Simulation summary

DFT (PBEsol) run on Ag1 Cd2 Sc3 Sn3 in Amm2 finished: ΔE_mix vs. P-62m ScAgSn and P-62m ScCdSn = 3.760 meV atom⁻¹